Computed values

SbPbS$_{2}$ (No. 194) by r2SCAN meta-GGA → formation energy -0.11 eV/atom
VMoS3Se (P3m1) by PET-OMat-S (machine-learned potential) (remark: doubtful: it includes the strain energy of another functional's geometry) → formation energy -0.82 eV/atom
Ta$_{3}$HfC$_{2}$ (No. 194) by GGA-PBEsol → formation energy -0.51 eV/atom
LiAg$_{3}$O$_{2}$ (No. 166) by r2SCAN+D3(BJ)-ATM → formation energy -0.58 eV/atom
Ga$_{3}$Al$_{2}$InN$_{6}$ (No. 157) by LAK → formation energy -0.91 eV/atom
SiC (No. 51) by PBE+D3(BJ) (remark: doubtful: it includes the strain energy of another functional's geometry) → formation energy 0.50 eV/atom [experimental value: SiC (phase not stated): formation enthalpy = -15 kcal/mol (298 K)]
Na$_{6}$ZnGe$_{2}$ (No. 12) by optB88-vdW → formation energy -0.17 eV/atom
FeCu$_{2}$PtNi$_{4}$ (No. 99) by GGA-PBE → formation energy -0.04 eV/atom
GaAl$_{2}$P$_{2}$N (No. 44) by r2SCAN meta-GGA → formation energy -0.63 eV/atom
Fe2CoPt (Cmcm) by DFT-LDA (remark: doubtful: it includes the strain energy of another functional's geometry) → formation energy -0.01 eV/atom
Ru$_{2}$Ni (No. 164) by rSCAN (remark: doubtful: it includes the strain energy of another functional's geometry) → formation energy 0.17 eV/atom
Pr$_{4}$Co$_{5}$P$_{5}$ (No. 63) by GGA-PBE → formation energy -0.93 eV/atom